Calculated properties

1. SiAsCl₂ (space group C2/m, #12): r²SCAN+D4 formation energy -0.92 eV per atom
2. In₂MoS₂ (indium molybdenum sulfide) (space group P3m1, #156): PBEsol magnetic moment per atom 0.00 Bohr magnetons per atom
3. α-Na3PO4 (space group P-421c): r2SCAN average volume per atom 12.2 A^3/atom
4. BiPbO₂Br (space group I4mm, #107): r2SCAN average volume per atom 20.7 A^3/atom
5. CuNbCl₆ (copper niobium chloride) (space group R3, #146): r²SCAN+D4 energy relative to the most stable decomposition products 6 meV per atom
6. intermetallic KPtTl (space group Pnma, #62): r2SCAN average volume per atom 30.1 A^3/atom
7. SbB₄As₃O₁₆ (space group I4̄, #82): r²SCAN+rVV10 average volume per atom 11.6 A^3/atom
8. ZnBe3Te4 (space group I-42m): r2SCAN electronic dielectric constant 7.14, lowest optical phonon frequency at Γ 84 cm⁻¹, highest zone-centre phonon wavenumber with the longitudinal-optical (LO) correction 501 cm⁻¹, polar coupling factor 1/ε(∞) − 1/ε(0) 0.0271
9. Rb₂Ti₂O₅ (rubidium titanium oxide) (space group C2/m, #12): HSE06 calculated lowest direct bandgap 5.41 eV
10. LiSiBO₄ (space group I4̄, #82), temperature: 300: PET-MAD, anharmonic (SCPH), on a structure that the potential relaxed and DFT didn't static ω_min in the supercell (SCPH, ML potential, T = 300 K) 102 cm⁻¹, static ω of the softest cell-doubling phonon (T = 300 K, SCPH, ML potential) 102 cm⁻¹, static SCPH frequency of the lowest zone-center optical mode (when polar) at 300 K using an MLIP 253 cm⁻¹, anharmonicity measure σ^A at 300 K (SCPH, MLIP) 0.21, vibrational contribution to the free energy at 300 K by SCPH with a machine-learned force field (MLFF) 93.8 meV per atom, minimum T with no imaginary phonon modes (SCPH + MLIP) 0.0 K
11. ScCl₃ (scandium chloride) (space group R3̄, #148), temperature: 600, doping: 21: scattering in proportion to the density of states in r²SCAN with spin-orbit coupling Seebeck coefficient at 600 K and an electron concentration of 10²¹ cm⁻³ with a scattering rate proportional to the density of states -267 uV/K, Seebeck coefficient α with DOS-proportional scattering at a p-type doping level of 10²¹ cm⁻³ and 600 K 80 uV/K
12. thortveitite-type Mg₂As₂O₇ (space group C2/m, #12): r²SCAN+rVV10 volumetric mass density 4.01 g/cm^3, energy relative to the most stable decomposition products 8 meV per atom, E_coh 4.79 eV per atom; vs measured: density = 4.004 g/cm³ (thortveitite type, X-ray density)